Simulation summary

- ordered AlSb₀.₆As₀.₄ (C2): DFT (PBEsol) (remark: without LO-TO splitting) top zone-centre optical mode 336 cm^-1
- NaCuBi₂O₂S₂ (P-4m2): rev-vdW-DF2 (remark: without LO-TO splitting) top zone-centre optical mode 430 cm^-1